crystal; symmetry; system; method; remark; result
free pair of neutral phosphorus and selenium atoms; -; lowest potential curve found, separated-atom asymptote set to zero; scalar-relativistic ωB97M-V; not checked against measurements; "interatomic potential energy U(r) at r = 1.1 Å 58.83 eV; interatomic potential energy U(r) at r = 1.2 Å 37.32 eV; interatomic potential energy U(r) at r = 1.3 Å 22.38 eV; interatomic potential energy U(r) at r = 1.4 Å 12.24 eV; interatomic potential energy U(r) at r = 1.5 Å 5.557 eV; interatomic potential energy U(r) at r = 1.6 Å 1.281 eV"
an O vacancy near the interface of amorphous Al2O3 on amorphous InGa3Zn2O8; -; 2.6 Å into the amorphous InGa3Zn2O8 from interface 1, total charge +1, reaction: H in the O vacancy → the vacancy + H on a nearby anion; HISS; "one path at one site in one model; not checked against measurements"; Ea (forward) 1.16 eV
reaction of HF2⁻ with Si(OSiH3)2(GeH3)-GeH3 in water, breaking the Si–Ge bond (cluster model of native-oxide-covered SiGe); -; 3 added explicit waters, c(etchant) = 1 mol/L, along the associative path; PBE0-D3(BJ)/SMD//B3LYP-D4; "this method missed its lab check; the change with temperature is unreliable; ωB97M-V's barriers for Ge and SiGe are far above those from measured etch rates"; log₁₀(k_TST/s⁻¹) per bond (80 °C, [etchant] = 1 M) 3.0
N-vacancy defect near the interface between Si3N4 and Si(001); -; 2.3 Å from interface 2 in a-Si3N4, coordinated by 3 Si; HISS; "one site in one model; shallow levels aren't counted; includes a wider rearrangement of the stack; probably a metastable form"; "equilibrium charge state at EF = E_VBM of Si 1 e; thermodynamically stable charge state for EF at the Si CBM -1 e"
symmetric Σ9 [1-10] tilt grain boundary with (221) boundary plane in fcc Rh; -; -; r²SCAN; -; distance from the center of the largest interstitial hole to the nearest nucleus 2.08 Å
the gas-phase dissociation TaCl3(NEtMe)⁻ → TaCl2(NEtMe) + Cl⁻; -; -; ωB97M-V//ωB97X-D3(BJ); "not checked against measurements; a ground state's spin is unsure; spin-contaminated"; dissociation energy D_0 2.15 eV
clean (100)-oriented TiC surface; -; butanethiol adsorbed, 1.21 nm² supercell; transition-state theory on optB88-vdW//r²SCAN+rVV10; not checked against measurements; "Arrhenius parameter Ea of molecular desorption at 250 °C 0.97 eV; log10 of the rate coefficient for molecular desorption in s⁻¹ at 150 °C 5.9; log10 of the rate coefficient for molecular desorption in s⁻¹ at 250 °C 8.1; log10 of the rate coefficient for molecular desorption in s⁻¹ at 350 °C 9.6; log10 of the rate coefficient for molecular desorption in s⁻¹ at 450 °C 10.7"
amorphous InGaZnO4; -; "Zn atom (neighbours O at 1.96, 2.00 and 2.03 Å; H at 1.57 Å; nearest metal Zn at 2.72 Å; 1.57 Å from the defect) at an O vacancy holding one H (charge +1; as H on metal; the missing O was bonded to 1 In, 1 Ga and 2 Zn; nearest metals Ga at 2.0 Å, Zn at 2.2 Å, Zn at 2.4 Å, In at 3.0 Å and Ga at 3.1 Å)"; LAK ΔSCF on r²SCAN geometries; "not checked against measurements; a learned potential made the glass; without the cell's charged background, about 0.2 eV higher per unit of positive charge"; Zn 2p core-level shift (CLS) from the mean Zn binding energy in the pristine film 0.07 eV
wurtzite Al0.67Sc0.33N with substitutional Mg (8.33% of cations) and substitutional O (8.33% of anions); -; zero stress, one Al28Sc16Mg4N44O4 SQS supercell, coherent switching path through the planar layered-hexagonal structure; LDA; "the same calculation in r2SCAN+rVV10 missed its lab check; real films switch at far lower fields"; "intrinsic Ec from the steepest slope of the path (forward) 6.2 MV/cm; theoretical intrinsic coercivity from the steepest slope of the polarization-reversal path, backward 6.5 MV/cm"
surface reaction cyclo[CH2CH2CH2CH2CH2CH2CH2CH2](ads) → cyclo[CH2CH2CH2CH2CH2CH2CH2CH](ads) + H(ads) on IrSi(011) (Si termination, b < a < c setting); -; -; r²SCAN+rVV10//rev-vdW-DF2; the same calculation in rev-vdW-DF2 missed its lab check; "activation barrier relative to the adsorbed reactant 0.92 eV; saddle-point energy with respect to the gaseous reactant 0.18 eV"
the gas-phase dissociation Pt(acac) → Pt + acac; -; acac: acetylacetonato; PBE0-D3(BJ)//ωB97X-D3(BJ); "not checked against measurements; a ground state's spin is unsure"; dissociation energy at 0 K 2.85 eV
gaseous VH; -; name: vanadium monohydride; binary-encounter-Bethe (BEB) theory on Hartree-Fock orbitals with an ωB97M-V threshold; "not checked against measurements; Hartree-Fock's electronic state may differ from DFT's"; "total electron impact ionisation cross-section at 8 eV 0.265 Å²; total electron impact ionisation cross-section at 10 eV 0.766 Å²; total electron impact ionisation cross-section at 12 eV 1.44 Å²; total electron impact ionisation cross-section at 15 eV 2.42 Å²; total electron impact ionisation cross-section at 20 eV 3.58 Å²; total electron impact ionisation cross-section at 30 eV 4.67 Å²"
zinc-blende SiGe; -; tantalum atom occupying a silicon lattice site (TaSi), ordered alloy, total magnetic moment 0 μB for q = +1 and 1 μB for q = 0, metastable configuration for q = +1; r²SCAN; "one charge would lose its carrier to a band; such values missed their lab check"; "Franck–Condon relaxation energy in charge state +1 after a vertical transition from charge state 0 0.03 eV; electron–phonon coupling strength (Huang–Rhys factor) in charge state +1, from the geometry of charge state 0 1.5; effective vibrational quantum ħΩ at charge +1 along the generalized coordinate Q between charge states +1 and 0 19 meV; Franck–Condon relaxation energy in charge state 0 after a vertical transition from charge state +1 0.03 eV; electron–phonon coupling strength (Huang–Rhys factor) in charge state 0, from the geometry of charge state +1 1.5; effective vibrational quantum ħΩ at charge 0 along the generalized coordinate Q between charge states +1 and 0 19 meV"
third transition state in the aqueous cleavage of the Si-O bond of SiF2-O in the ring SiF2O(SiH2O)3 (a cluster model of SiO2) by HF2⁻; -; "3 further explicit waters, etchant at 1 mol/L, associative path; at this point: H transfer"; ωB97M-V/SMD//B3LYP-D4; -; "Si(central)–O(leaving) Wiberg index 0.42; intrinsic atomic orbital (IAO) charge on the Si center 1.95 e; IAO atomic charge on the departing O atom -0.90 e"
NaPt3B; P6/mmm; r2SCAN structure; PBEsol + Boltzmann transport with a constant mean free path; not checked against measurements; "three-axis-averaged transverse orbital Δρ/ρ(0) at Bℓ = 100 T nm (ℓ the mean free path) 1.5 %; three-axis-averaged transverse orbital Δρ/ρ(0) at Bℓ = 1000 T nm (ℓ the mean free path) 43 %; relative resistivity change from orbital motion in a longitudinal magnetic field, averaged over three axes at Bℓ = 100 T nm 0.36 %; relative resistivity change from orbital motion in a longitudinal magnetic field, averaged over three axes at Bℓ = 1000 T nm 5.5 %"
the reaction TiCpCl3* → TiCpCl2* + Cl* on Si-terminated C54-TiSi2(111); -; -; r²SCAN+rVV10//rev-vdW-DF2; this method puts whole depositions too far uphill; reaction energy E_rxn, non-interacting separate adsorbates -0.28 eV
Mo(110)/a-Al2O3/Mo(110); -; "Mo atom (bonded to 1 O at 2.27 Å, 8 Mo at 2.61 to 3.21 Å and 1 Al at 2.78 Å; in the electrode's outer plane) in a stack"; PBEsol ΔSCF on r²SCAN geometries; "atoms' shifts narrowly missed their lab check; one small model of the interface; the stack has a lower, rebuilt form"; "Mo 3d5/2 core-electron binding energy (CEBE) from the Fermi level, with one-line calibration to experiment 227.95 eV; XPS binding-energy shift of Mo 3d referenced to the average line in the electrode's interior -0.18 eV; Mo 3d XPS shift (initial-state part, referenced to the average peak position inside the electrode) -0.06 eV; core-hole screening contribution to the Mo 3d binding energy shift from the average line position inside the electrode -0.12 eV"
Hf_1 on monolayer MoS2; -; -; r²SCAN+rVV10; "this method missed its lab check on metal adatoms; the adatom is metastable, as it's lower once it enters or rearranges the surface"; atomic adsorption energy with respect to the isolated atom (negative means binding) -2.996 eV
bare amorphous HfO2; -; etch step CCl4(g) → CCl3 (near the surface, with no covalent bond to it) + Cl (on 1 Hf), where the CCl3 is held as a cation (CCl4 breaking its C-Cl bond), 1.19 nm² cell; transition-state theory on HSE06-D3(BJ)//r²SCAN+rVV10; "not checked against measurements; one patch of a glass that a learned potential made"; "log10 of the pseudo-first-order rate constant in s⁻¹ per free site, from the gas at 1 Torr and 250 °C 3.4; log10 of the pseudo-first-order rate constant in s⁻¹ per free site, from the gas at 1 Torr and 600 °C 2.9; log10 of the unimolecular rate constant in s⁻¹ at 25 °C, adsorbed state to transition state 0.6; log10 of the unimolecular rate constant in s⁻¹ at 250 °C, adsorbed state to transition state 5.9; log10 of the unimolecular rate constant in s⁻¹ at 600 °C, adsorbed state to transition state 8.7"
hafnon (hafnium orthosilicate); -; hydrogen at an interstitial site (H(i)), overall spin moment 0 μB when the defect charge is +1, 1 μB when it is 0; DD-r²SCAN; "one charge is never the lowest (negative U); such values missed their lab check"; "vertical emission energy for radiative capture of an electron by the defect in charge state +1 0.34 eV; vertical electron photoionization energy of the defect in charge state 0 6.56 eV; vertical PL energy, valence band hole captured by the defect at q = 0 2.03 eV; vertical valence-band-to-defect transition energy, initial charge +1 8.25 eV"
pristine Mo(110); -; "reaction GaMe3 → C3H8Ga* + H* (by C-H scission; GaMe3 = trimethylgallium) at a full inhibitor layer of (dimethylamino)trimethylsilane (bound by SiMe3(NMe2) → SiC5H14N* + ½ H2; 2.0 per nm²), 1.54 nm² supercell"; r²SCAN+rVV10; "other bonds change too; the inhibitors move aside, over an unknown barrier"; "Bader charge on the reacting Mo atom in the transition state 0.28 e; Bader charge on the reacting C atom in the transition state -0.80 e; Bader charge on the reacting H atom in the transition state -0.16 e"
the gas-phase protolysis Ir(Me-amd)(CO)2 + N2H4 → Ir(NH2NH)(CO)2 + HMe-amd; -; HMe-amd: N,N'-dimethylacetamidine, Me-amd: N,N'-dimethylacetamidinate; transition-state theory with Eckart tunneling on PBE0-D3(BJ)//ωB97X-D3(BJ); "the same calculation in ωB97M-V missed its lab check on rates; overstated, as the saddle lies below the reactants"; "log₁₀ of the rate coefficient in cm³ molecule⁻¹ s⁻¹ at 100 °C in the high-pressure limit -17.0; log₁₀ of the rate coefficient in cm³ molecule⁻¹ s⁻¹ at 200 °C in the high-pressure limit -15.1; log₁₀ of the rate coefficient in cm³ molecule⁻¹ s⁻¹ at 300 °C in the high-pressure limit -14.0; log₁₀ of the rate coefficient in cm³ molecule⁻¹ s⁻¹ at 400 °C in the high-pressure limit -13.7"
one Pb atom on free-standing graphene with a single C vacancy whose 3 rim atoms are replaced by N; -; at the transition state for passing through; r²SCAN+rVV10; -; energy required to deform the sheet 7.38 eV
beta-trisilicon tetranitride; -; carbon atom occupying a silicon lattice site (CSi), charge -3, spin 1/2, about C1 symmetry, nucleus: Si with 4 N at 1.71 to 1.74 Å, 2.53 Å from the atom with the most spin; DD-PBE0 on HSE06 geometries; "this charge is never the stable one; the isotropic part lacks core polarization"; "isotropic part of the ²⁹Si hyperfine tensor -59.7 MHz; anisotropic ²⁹Si hyperfine constant b (A∥ = a + 2b) -3.64 MHz"